We ran N12 on monoclinic C4H3N3 (Pc, #7) (+3% uniaxial strain along [001]) (remark: doubtful) and found that its mean electron effective mass is 3.45 m_e.